Simulation summary

Q: What does PBE+D3(BJ) give for a sheet of Janus SnSSe (P3m1) (2 layers) (remark: doubtful)?
A: The IP is 6.3 eV.